First-principles data

We ran DFT (LDA) on O$_{\mathrm{N}}$ (site 1 of 2) in β-Si$_3$N$_4$ (#176) (substituted fraction x = 1/16) (remark: doubtful: it includes the strain energy of another functional's geometry) and found that its energy of substitution is 1.4 eV. When Sr$_{\mathrm{Ba}}$ (7-fold site) in Ba$_3$AlAs$_3$ (barium aluminum arsenide) (#64) (substituted fraction x = 1/12) is calculated with DFT-PBEsol, the energy of substitution is 0.1 eV. We ran DFT-PBEsol on Na$_{\mathrm{Ca}}$ (4-fold site) in orthorhombic Ca$_2$Si (substituted fraction x = 1/16) and found that its energy of substitution is 1.1 eV. We ran DFT-PBEsol on Ti substituting for Hf (site 2 of 2) in Hf3ZrO8 (Pmm2) (1 in 6) (remark: doubtful) and found that its energy of substitution is 1.8 eV. When Al$_{\mathrm{Sn}}$ (next to 2 C and 2 Ge) in SnSi$_2$CGe$_2$ (#1) (substituted fraction x = 1/6) is calculated with PET-OMAD-S (machine-learned potential), the energy of substitution is -0.8 eV. We ran MACE-MPA-0 (machine-learned potential) on Ni$_{\mathrm{Cu}}$ in intermetallic WMoCuAl$_5$ (#123) (substituted fraction x = 1/4) and found that its energy of substitution is 0.1 eV. When As substituting for Se (site 4 of 4) in Cd7HgSe6Te2 (Amm2) (1 in 12) is calculated with PET-MAD-S 1.6 (machine-learned potential), the energy of substitution is 1.7 eV. When Ge$_{\mathrm{Al}}$ in InGaAlN$_3$ (indium gallium aluminum nitride) (#156) (substituted fraction x = 1/4) is calculated with PBE+D3 (remark: doubtful: it includes the strain energy of another functional's geometry), the energy of substitution is 3.4 eV. When As$_{\mathrm{Si}}$ (next to 1 Si and 3 Sn) in SnSi$_2$ (tin silicide) (#164) (substituted fraction x = 1/16) is calculated with DFT (LDA) (remark: doubtful), the energy of substitution is 0.1 eV. We ran PET-OMat-S (machine-learned potential) on Se$_{\mathrm{S}}$ (site 1 of 3) in Pb$_3$Sn$_2$S$_5$ (lead tin sulfide) (#12) (substituted fraction x = 1/15) and found that its energy of substitution is 0.0 eV. When Ga$_{\mathrm{Ge}}$ (site 6 of 7) in ordered Sn$_{0.125}$Ge$_{0.875}$ (#160) (substituted fraction x = 1/28) is calculated with DFT-PBEsol, the energy of substitution is -0.1 eV. We ran rSCAN on Ge$_{\mathrm{As}}$ in zinc-blende InAs (substituted fraction x = 1/16) (remark: doubtful: it includes the strain energy of another functional's geometry) and found that its energy of substitution is 1.4 eV.